With r2SCAN+rVV10, we obtain for the (001) surface of La2OSe2 (Pnma) (ending in Se over La, La, O, Se and Se) a specific surface energy of 0.78 J/m2.

Calculations on TaVO$_{5}$(100) (Pnma, No. 62) (top layer O, then V) with r2SCAN yield a specific surface energy of 0.61 J/m2.